{"compound": "monoclinic KFeIrO6 (potassium iron iridium oxide)", "space_group": "#5", "method": "r²SCAN+U shifted to the HSE06 gap", "calculated absorption onset relative to the band gap [eV]": 0.03, "photon energy hν at the 10 per micron onset of direct absorption [eV]": 1.77, "α_dir(589 nm) [per μm]": 19, "ideal solar cell efficiency for a 0.5 μm thick absorber with direct absorption only [%]": 27.3}
{"compound": "trigonal Y-Au-Zn-Ga compound YAu2ZnGa2", "space_group": "#164", "method": "r²SCAN", "real part of the dielectric function at 633 nm": -6.5, "imaginary part of the dielectric function at 633 nm": 14}
{"compound": "tetragonal Sr-Zr-Pt compound SrZrPt", "space_group": "#129", "method": "r²SCAN", "volume per atom [Å³/atom]": 28}
{"compound": "monoclinic PdIBr", "space_group": "#14", "method": "HSE06", "calculated energy gap [eV]": 1.6}
{"compound": "orthorhombic BaZnO2 (barium zinc oxide)", "space_group": "#33", "method": "r²SCAN + spin-orbit coupling", "Eg (r2SCAN+SOC) [eV]": 2.71}
{"compound": "trigonal Cs3KCd2Cl8 (cesium potassium cadmium chloride)", "space_group": "#164", "method": "r²SCAN+rVV10", "ab-plane hole mass [m0]": 2.8, "hole eff. mass (c direction) [m0]": 13}
{"compound": "triclinic Ca2Cu(PO4)2", "space_group": "#2", "method": "r²SCAN+U", "formation energy per atom [eV atom⁻¹]": -2.8}
{"compound": "orthorhombic Rh2CrSi (rhodium chromium silicide)", "space_group": "#63", "method": "r²SCAN", "formation energy per atom [eV atom⁻¹]": -0.6}